Computed values

PBE0 run on TiSn₃Si₄S₁₆ in I-4m2 (remark: doubtful: it includes the strain energy of another functional's geometry) finished: alloy formation enthalpy from the P-4m2 parent compounds SnSiS₄ and TiSiS₄ = 1.869 meV per atom
PBE+D3(BJ) run on TiSnSi₂S₈ in P-42m finished: alloy formation enthalpy from the P-4m2 parent compounds SnSiS₄ and TiSiS₄ = 7.280 meV per atom